DFT results

Q: What does transition-state theory on rev-vdW-DF2//r²SCAN+rVV10 give for the reaction O-H* + CCTBA → O-Co2(CO)6(C6H10·H)* (CCTBA = dicobalt hexacarbonyl tert-butylacetylene) at a full inhibitor layer of (dimethylamino)trimethylsilane (bound by SiMe3(NMe2) + H* → SiC3H9* + C2H7N; 2.8 per nm²) on amorphous SiO2 with 4.1 OH per nm² (1.45 nm² cell, gas at 10 Pa) (remark: not checked against measurements; a structure isn't fully relaxed; from a constrained structure, not a true saddle; one patch of a glass that a learned potential made; other bonds change too; the slab has a lower form; with estimated vibrations)?
A: The log10 of the forward rate constant from the adsorbed state (s⁻¹) at 250 °C is -30.2.

Q: What does transition-state theory on optB88-vdW//r²SCAN+rVV10 give for the reaction MoO2Cl2 → MoO2Cl* + Cl* at a full inhibitor layer of butanethiol (bound by BuSH → C4H9S* + ½ H2; 5.0 per nm²), less one molecule per cell, on Mo(110), with half a layer of O in threefold hollows (2×1) (1.82 nm² cell, gas at 10 Pa) (remark: not checked against measurements; from a constrained structure, not a true saddle; the reference layer relaxed to a lower form; the top may be a constrained point on the way into the layer; with estimated vibrations)?
A: The log10 of the forward rate constant from the adsorbed state (s⁻¹) at 400 °C is 7.5.

Task: estimate the transition-state theory on HSE06-D3(BJ)//r²SCAN+rVV10 result for the reaction Mo(cht)(CO)2* + H2 → Mo(cht)(CO)(H2)* + CO (with further changes of bonds) on amorphous HfO2 with 6.7 OH per nm², carrying the product of Mo(cht)(CO)3 → Mo(cht)(CO)2* + CO (1.19 nm² cell, gas at 10 Pa) (remark: not checked against measurements; a higher saddle may lie on the way; a lower path may exist; one patch of a glass that a learned potential made; the precursor's own reaction is doubtful; the reference surface relaxed to a lower form; the surface rearranged as it relaxed; with estimated vibrations).
Answer: log10 of the forward rate constant from the adsorbed state (s⁻¹) at 250 °C -13.0

Task: estimate the transition-state theory on optB88-vdW//r²SCAN+rVV10 result for the reaction MoO2Br2 → MoO2Br2* (between the inhibitors) at a full inhibitor layer of butanethiol (bound by BuSH → C4H9S* + ½ H2; 6.1 per nm²), less one molecule per cell, on clean (110) facet of W (1.48 nm² periodic slab, gas held at 10 Pa) (remark: not checked against measurements; from a constrained structure, not a true saddle; the adsorbed precursor is ionized, so this holds only at about one per cell; the inhibitors move aside, over an unknown barrier; the reference layer relaxed to a lower form; the top may be a constrained point on the way into the layer; with estimated vibrations).
Answer: log10 of the forward rate constant from the adsorbed state (s⁻¹) at 400 °C 6.6

Q: What does transition-state theory on rev-vdW-DF2//r²SCAN+rVV10 give for the reaction [C3H6Cl2Si]H* + RuO4 → [C3H6Cl2Si]ORuO2(OH)* at a full inhibitor layer of trichloro(propyl)silane (bound by Si(nPr)Cl3 → SiC3H7Cl2* + Cl*; 2.0 per nm²) on clean (111) facet of Cu (1.48 nm² periodic slab, gas held at 10 Pa) (remark: not checked against measurements; an unconfirmed saddle; with estimated vibrations)?
A: The log10 of the forward rate constant from the adsorbed state (s⁻¹) at 250 °C is 1.2.

Q: What does transition-state theory on rev-vdW-DF2//r²SCAN+rVV10 give for the reaction InMe3 → C3H8In* + H* (by C-H scission, on the surface's metal atoms; InMe3 = trimethylindium) at a full inhibitor layer of butanethiol (bound by BuSH → C4H9S* + ½ H2; 5.6 per nm²), less one molecule per cell, on clean TiN(100) (1.78 nm² periodic slab, gas held at 10 Pa) (remark: not checked against measurements; from a constrained structure, not a true saddle; its electronic state is in doubt; the reference layer relaxed to a lower form; with estimated vibrations)?
A: The log10 of the forward rate constant from the adsorbed state (s⁻¹) at 250 °C is -14.5.

Q: What does transition-state theory on rev-vdW-DF2//r²SCAN+rVV10 give for the reaction Si(nPr)(OMe)3 → Si(nPr)(OMe)2* + OMe* (Si(nPr)(OMe)3 = trimethoxy(propyl)silane) on wurtzite-type CoO(0001) surface with a bridging OH coverage of 5.7 nm⁻² (model of the native oxide of Co) (1.40 nm² periodic slab, gas held at 10 Pa) (remark: this method missed its lab check on sticking probabilities; a higher saddle may lie on the way; a lower path may exist; includes a rearrangement of the surface; this method nearly closes the oxide's gap; with estimated vibrations)?
A: The log10 of the forward rate constant from the adsorbed state (s⁻¹) at 250 °C is 6.7.

Task: estimate the transition-state theory on optB88-vdW//r²SCAN+rVV10 result for the reaction aniline → NHPh* + H* (by N-H scission, with the H going to the surface's N) on bare cubic TaN(100), distorted (1.54 nm² cell, gas at 10 Pa) (remark: r2SCAN+rVV10 missed its lab check on sticking probabilities; a structure isn't fully relaxed; its electronic state is in doubt; the ideal slab's distortion is peculiar to this cell; with estimated vibrations).
Answer: log10 of the forward rate constant from the adsorbed state (s⁻¹) at 250 °C 2.3

Q: What does transition-state theory on rev-vdW-DF2//r²SCAN+rVV10 give for the reaction Ru(tmm)(CO)3 → Ru(CO)3* + tmm* (Ru(tmm)(CO)3 = tricarbonyl(trimethylenemethane)ruthenium) on Ru(0001) slab carrying a complete H adlayer in the fcc hollows (1.01 nm² periodic slab, gas held at 10 Pa) (remark: this method missed its lab check on sticking probabilities; another reaction may be faster; the saddle may be that of another motion; with estimated vibrations)?
A: The log10 of the forward rate constant from the adsorbed state (s⁻¹) at 250 °C is -3.6.

Task: estimate the transition-state theory on rev-vdW-DF2//r²SCAN+rVV10 result for the reaction O-[C3H9Si]* + MoO2Cl2 → O-MoOCl2(O[C3H9Si])* at a full inhibitor layer of (dimethylamino)trimethylsilane (bound by SiMe3(NMe2) + H* → SiC3H9* + C2H7N; 3.3 per nm²), less one molecule per cell, on Si<sub>0.5</sub>Ge<sub>0.5</sub>(100):OH,H with OH on Si and H on Ge in each dimer, alternating sides along the row (1.22 nm² periodic slab, gas held at 10 Pa) (remark: not checked against measurements; one random arrangement of the alloy; with estimated vibrations).
Answer: log10 of the forward rate constant from the adsorbed state (s⁻¹) at 400 °C 0.6

Task: estimate the transition-state theory on HSE06-D3(BJ)//r²SCAN+rVV10 result for the reaction O-[C3H9Si]* + InMe3 → O-InMe2* + [C3H9Si]Me (InMe3 = trimethylindium) at a full inhibitor layer of (dimethylamino)trimethylsilane (bound by SiMe3(NMe2) + H* → SiC3H9* + C2H7N; 2.7 per nm²) on a-Al<sub>2</sub>O<sub>3</sub> slab with 7.2 surface OH per nm² (1.11 nm² periodic slab, gas held at 10 Pa) (remark: not checked against measurements; one patch of a glass that a learned potential made; the slab has a lower form; with estimated vibrations).
Answer: log10 of the forward rate constant from the adsorbed state (s⁻¹) at 250 °C -7.0

Q: What does transition-state theory on optB88-vdW//r²SCAN+rVV10 give for the reaction MoCl5 → MoCl4* + Cl* at a full inhibitor layer of (dimethylamino)trimethylsilane (bound by SiMe3(NMe2) + H* → SiC3H9* + C2H7N; 2.7 per nm²) on Mo native oxide, modeled as a-MoO<sub>3</sub> with 4.1 OH/nm² (1.46 nm² periodic slab, gas held at 10 Pa) (remark: not checked against measurements; from a constrained structure, not a true saddle; may be too low, as electrons probably enter the slab's coarsely sampled conduction band; one patch of a glass that a learned potential made; with estimated vibrations)?
A: The log10 of the forward rate constant from the adsorbed state (s⁻¹) at 400 °C is 5.0.

Q: What does transition-state theory on HSE06-D3(BJ)//r²SCAN+rVV10 give for the reaction Cl* + MoF6 → F* + MoF5Cl on β-Si<sub>3</sub>N<sub>4</sub>(0001) terminated with 6.0 Cl/nm² and 6.0 NH/nm² (1.50 nm² periodic slab, gas held at 10 Pa) (remark: r2SCAN+rVV10 missed its lab check on sticking probabilities; with estimated vibrations)?
A: The log10 of the forward rate constant from the adsorbed state (s⁻¹) at 250 °C is -7.2.

Q: What does transition-state theory on rev-vdW-DF2//r²SCAN+rVV10 give for the reaction GeCl4 → GeCl3* + Cl* (opening one of the surface's Si-Si bonds) on Si(110) covered by a monolayer of hydrogen (one atom bound to each uppermost Si) (1.25 nm² periodic slab, gas held at 10 Pa) (remark: this method missed its lab check on sticking probabilities; a lower path may exist; a structure isn't fully relaxed; with estimated vibrations)?
A: The log10 of the forward rate constant from the adsorbed state (s⁻¹) at 250 °C is -13.7.